tetragonal (P42/nmc) HfO2 with Y on 6.25% of the cation sites and P on 6.25% of the cation sites, stress-free, one quasi-random Hf28Y2P2O64 cell
functional: r2SCAN+rVV10
remark: the tetragonal cell is distorted, and is tetragonal only on average
mean atomic charge of Y from Bader analysis: 2.27 e
mean atomic charge of Hf from Bader analysis: 2.74 e
mean atomic charge of P from Bader analysis: 3.87 e
mean atomic charge of O from Bader analysis: -1.39 e

Y- and P-codoped o-Hf0.5Zr0.5O2 (Pca2₁), Y at 6.25% and P at 6.25% of the cation sublattice, stress-free, one quasi-random Hf14Zr14Y2P2O64 cell
functional: r2SCAN+rVV10
mean atomic charge of Y from Bader analysis: 2.25 e
mean atomic charge of Hf from Bader analysis: 2.73 e
mean atomic charge of Zr from Bader analysis: 2.69 e
mean atomic charge of P from Bader analysis: 3.84 e
mean atomic charge of O from Bader analysis: -1.37 e

non-polar orthorhombic (Pbcn) Hf0.5Zr0.5O2 with Y on 3.12% of the cation sites and F on 1.56% of the anion sites, stress-free, one quasi-random Zr16Hf15YO63F cell
functional: r2SCAN+rVV10
mean atomic charge of Y from Bader analysis: 2.28 e
mean atomic charge of Hf from Bader analysis: 2.74 e
mean atomic charge of Zr from Bader analysis: 2.70 e
mean atomic charge of O from Bader analysis: -1.36 e
mean atomic charge of F from Bader analysis: -0.82 e